[r2SCAN+rVV10] XeF2(ads) on a-SiO2, Si-CH3 site density 4.1 /nm², coverage 0.69 per nm², reacted: split into Xe (unbound), CH3F (with CH3 from the surface, unbound) and F (on Si), 2 Xe-F bonds opened (remark: not checked against measurements; one small patch, and a learned potential made the glass; other products may be lower): reactive adsorption energy relative to the gas-phase molecule (negative = exothermic) = -6.41 eV
[vdW-DF2] BCl3 adsorbed on Ru(0001), with a quarter layer of O in hcp hollows (2×2), coverage 0.99 per nm², reacted: split into BCl2 (on O and Ru) and Cl (on Ru), 1 B-Cl bond opened (remark: not checked against measurements; other products may be lower): reactive adsorption energy relative to the gas-phase molecule (negative = exothermic) = -2.14 eV
[RPBE-D3//r2SCAN+rVV10] WCl6 adsorbate on a bare silicon (100) substrate, p(2×2) buckled-dimer surface, coverage 0.85 per nm², reacted: split into WCl3 (on Si) and 3 × Cl (on Si), 3 W-Cl bonds opened (remark: the same calculation in r2SCAN+rVV10 missed its lab check; other products may be lower): reactive adsorption energy relative to the gas-phase molecule (negative = exothermic) = -5.04 eV
[HSE06-D3//r2SCAN+rVV10] Si(nPr)Cl3 adsorbed on amorphous HfO2 with 6.7 OH per nm², coverage 0.84 per nm², reacted: split into SiC3H7Cl2 (on O) and Cl (on Hf), 1 Si-Cl bond opened (remark: not checked against measurements; one small patch, and a learned potential made the glass; other products may be lower): reactive adsorption energy relative to the gas-phase molecule (negative = exothermic) = -2.02 eV
[r2SCAN+rVV10] HI/c-TaN(100), clean surface, distorted, coverage 0.65 per nm², reacted: split into I (on Ta) and H (on Ta), 1 I-H bond opened (remark: this method missed its lab check; the thin slab distorts; the surface is metastable, as it has a lower form; other products may be lower): reactive adsorption energy relative to the gas-phase molecule (negative = exothermic) = -3.07 eV
[rev-vdW-DF2//r2SCAN+rVV10] GaMe3 adsorbed on bare α-Al2O3(0001), coverage 0.73 per nm², reacted: split into GaCH3 (on O) and 2 × CH3 (on Al), 2 Ga-C bonds opened (remark: not checked against measurements; other products may be lower): reactive adsorption energy relative to the gas-phase molecule (negative = exothermic) = -2.70 eV
[RPBE] OH(ads) on TiN(111) with oxygen termination (1 ML, next nitrogen sites) and an H:O ratio of 1:3 in the terminating layer, H being bound to O, coverage 1.08 per nm², reacted: split into O (on Ti) and OH2 (with OH from the surface, unbound), 1 O-H bond opened (remark: not checked against measurements; an idealized termination; other products may be lower): reactive adsorption energy relative to the gas-phase molecule (negative = exothermic) = -3.50 eV
[RPBE-D3//r2SCAN+rVV10] MeSO3H adsorbed on hydroxylated anatase TiO2(001), with 4.7 terminal OH per nm², coverage 0.78 per nm², reacted: split into CH3SO3 (on Ti) and H (on O), 1 O-H bond opened (remark: not checked against measurements; the real surface's reconstruction is left out; other products may be lower): reactive adsorption energy relative to the gas-phase molecule (negative = exothermic) = -1.00 eV
[vdW-DF2] TaCl5 on clean W(110), coverage 0.88 per nm², reacted: split into TaCl4 (on W) and Cl (on W), 1 Ta-Cl bond opened (remark: the same calculation in r2SCAN+rVV10 missed its lab check; other products may be lower): reactive adsorption energy relative to the gas-phase molecule (negative = exothermic) = -3.51 eV